Formula; Case; Method; Remark; Result
gas-phase EI fragmentation pathway LaCl₂(NiPr₂) + e⁻ → LaCl(NiPr₂) + Cl⁺ + 2e⁻; -; r2SCAN-D4//ωB97X-D3(BJ); not checked against measurements; thermodynamic threshold energy at 0 K 18.31 eV
p(2×2)-O on Ir(111) at a quarter monolayer in fcc hollows; "gain peak (mostly the antisymmetric C-H stretch of CH3 bonded to Pt; the higher in wavenumber of 2 such) in the infrared difference spectrum (after less before, reacting groups only, field normal to the surface, 20 cm-1 line width) of the step Pt(MeCp)Me3 → C9H15Pt* + H* (Pt(MeCp)Me3 dissociates at a C-H bond of the ring's methyl), 1.0 nm² cell"; r2SCAN+rVV10; "not checked against measurements; the product may have lower forms"; ΔI_IR gained per cell (equal-height single line) 17 km/mol